Computed values

At the RPBE//rev-vdW-DF2 level, the CH2C(O)CHCHCH* + O* → CH2C(O)CHCCH* + OH* step on the (110) surface of Mo (remark: not checked against measurements) shows a reaction energy for separately adsorbed reactants and products of 0.64 eV.

At the RPBE//r2SCAN+rVV10 level, the reaction H2 → H* + H* on bare Ru(10-10) (0.92 nm² cell) (remark: not checked against measurements; its electronic state is in doubt; r2SCAN+rVV10's magnetism here may be an artefact) shows an energy of the adsorbed products relative to the separated reactants of -0.83 eV.